Simulation summary

PBE gives ordered RuSbTe<sub>0.5</sub>S<sub>0.5</sub> [P2<sub>1</sub>, No. 4] a lattice constant a of 6.481 Å, a lattice constant b of 6.416 Å, a lattice constant c of 6.523 Å, a density of 8.060 g/cm³, a mean distance to the nearest neighbour of 2.510 Å and a β of the conventional cell of 113.1 °. rev-vdW-DF2 gives a sheet of ordered Hf<sub>0.75</sub>Zr<sub>0.25</sub>S<sub>2</sub> an ionization energy of 6.71 eV.